DFT-r2SCAN run on amorphous InGaZnO4 with a low mass density of 5.53 g cm⁻³, O atom (bonded to 2 In and 1 Zn; 2.96 Å from the defect) at an O vacancy with one H 2.5 Å away (charge -1; as H on metal; the missing O was bonded to 4 In; the metals nearest to the vacant site are In at 1.9 Å, In at 2.0 Å, In at 2.5 Å, In at 2.7 Å and Ga at 3.6 Å) (remark: not checked against measurements; a learned potential made the glass; metals trap two of the electrons, and in HSE06 such forms are almost never as stable as charge +1; includes a lasting rearrangement of the glass; without the cell's charged background, about 0.2 eV higher per unit of positive charge; with the core hole its sign may differ) finished: initial-state O 1s binding-energy shift (relative to its element's mean in the defect-free film) = -0.53 eV, initial-state O 1s binding-energy shift (relative to the same atom without the defect) = -0.12 eV
HSE06-D3(BJ)//r²SCAN+rVV10 with a ωB97M-V cluster correction run on (10-10) face of α-quartz SiO2 carrying 7.6 vicinal silanol groups per nm², etch step (*O)2Si(OH)2 + H2O(g) + H2O(g) → (*O)Si(OH)3 + *OH + H2O(g) (H2O breaking the Si-O back bond, with a second H2O as the proton's relay; once the site has reacted with 1 H2O), 1.31 nm² surface cell (remark: r2SCAN+rVV10 missed its lab check on barriers; a higher saddle may lie on the way) finished: activation barrier (from the adsorbed state) = 1.85 eV, transition-state energy (relative to the separated reactants) = 0.56 eV, reverse barrier (from the adsorbed products) = 0.71 eV